CdI2-type iron(II) bromide in P-3m1, No. 164 by DFT (LDA) → average DOS within approximately ±0.2 eV of the Fermi level 1.035 states/eV per atom, average Fermi velocity 1.073 10⁵ m/s, spin polarisation near the Fermi level -100 %, maximum spin magnetic moment on a single atom 3.340 μ_B [measured: ordered moment = 4.2 μB (for Fe, 4.2 K)]
CrB-type calcium monosilicide(100), 13.5 Å thick by DFT-PBEsol → average DOS within approximately ±0.2 eV of the Fermi level 0.539 states/eV per atom
CoPt2Ni in Pmmm by DFT-PBEsol → average DOS within approximately ±0.2 eV of the Fermi level 1.200 states/eV per atom, average Fermi velocity 3.077 10⁵ m/s, spin polarisation near the Fermi level -55.37 %, maximum spin magnetic moment on a single atom 1.957 μ_B
MnFe2Ni3 in Pmmm, (110) surface, 4.0 Å film by DFT-r2SCAN → average DOS within approximately ±0.2 eV of the Fermi level 0.706 states/eV per atom, spin polarisation near the Fermi level -54.26 %, maximum spin magnetic moment on a single atom 3.838 μ_B
Au9HgSn2(100) in C2, No. 5, 8.8 Å thick by DFT-PBE → average DOS within approximately ±0.2 eV of the Fermi level 0.313 states/eV per atom
1T-rhodium ditelluride(10-10), 6.8 Å thick by DFT-PBE (remark: doubtful) → average DOS within approximately ±0.2 eV of the Fermi level 0.409 states/eV per atom
PtNiGe2(010) in Pmn21, No. 31, 5.6 Å thick by DFT-PBE → average DOS within approximately ±0.2 eV of the Fermi level 0.595 states/eV per atom
PtNiGeSi(100) in Pmn21, No. 31, 5.3 Å thick by DFT-PBEsol → average DOS within approximately ±0.2 eV of the Fermi level 0.452 states/eV per atom
WGeSi(100) in C2/m, No. 12, 8.3 Å thick by DFT-PBEsol → average DOS within approximately ±0.2 eV of the Fermi level 0.532 states/eV per atom
TaSi2 (tantalum disilicide) in I4/mmm, No. 139 by revPBE → average DOS within approximately ±0.2 eV of the Fermi level 0.274 states/eV per atom, average Fermi velocity 7.684 10⁵ m/s
LaPd2Sb2 in P4/nmm, (100) surface, 7.0 Å film by r²SCAN+rVV10 (remark: doubtful) → average DOS within approximately ±0.2 eV of the Fermi level 0.485 states/eV per atom
W3Mo2, (100) film, about 13 Å thick ({211} on the underlying cubic axes), with Nb for the outermost W by DFT-PBE → average DOS within approximately ±0.2 eV of the Fermi level 0.777 states/eV per atom